| Formula | Space group | Functional | Result |
|---|---|---|---|
| monoclinic CsAcTiO₄ | P2₁/m | r2SCAN meta-GGA | number of electrons in occupied 5p states per Cs atom 5.9; DOS-weighted average of E − E_VBM over occupied Cs 5p states -6.65 eV; number of electrons in occupied 6d states per Ac atom 1.1; DOS-weighted average of E − E_VBM over occupied Ac 6d states -1.71 eV; number of electrons in occupied 5f states per Ac atom 0.4; DOS-weighted average of E − E_VBM over occupied Ac 5f states -1.19 eV |
| Rb3Ac2NpSe6 | C2/m | r2SCAN+rVV10 | saturation magnetic polarisation Js 0.11 T |
| orthorhombic Y₆NiRu₅ | Immm | r2SCAN meta-GGA | yttrium 4d density of states at the Fermi energy per eV per yttrium atom 0.38; nickel 3d density of states at the Fermi energy per eV per nickel atom 0.38; ruthenium 4d density of states at the Fermi energy per eV per ruthenium atom 0.47 |
| monoclinic Ca₂ScSbO₆ | P2₁/m | r2SCAN+SOC | energy separation of the spin-split valence bands 0.00 meV; α (VB spin splitting) 0.00 eV Å; spin-splitting energy ΔE (CB) 0.00 meV; conduction-band spin-splitting coefficient α 0.00 eV Å |